MgScNi (space group I4mm, tetragonal) / DFT (PBEsol) / elastic Debye temperature θD 379.8 K
MgPdGa (space group P-6m2) / hybrid DFT (HSE06) / density of states within about 0.2 eV of the Fermi energy 0.226 states/eV per atom / avg. Fermi velocity vF 11.09 10⁵ m/s
Rb₅NaSOTe (space group P4mm, tetragonal) / TM / average volume per atom 41 A^3/atom
BiSI (space group P3m1) / HSE06+D3 / lowest ω_opt(Γ) (< 0 if imaginary) 61.63 cm-1